At the LAK on r²SCAN geometries level, a Zn atom (bonded to 4 O; 3.15 Å from the defect) at an O vacancy (charge 0; the missing O was bonded to 1 In, 1 Ga and 1 Zn; nearest metals Ga at 1.6 Å, In at 1.8 Å, Zn at 1.9 Å, Zn at 3.1 Å and Zn at 3.1 Å) in underdense amorphous InGaZnO₄ of density 5.53 g/cm³ (remark: such values missed their lab check; a learned potential made the glass; includes a lasting rearrangement of the glass) shows a ⁶⁷Zn quadrupolar coupling constant C_Q of 23.8 MHz.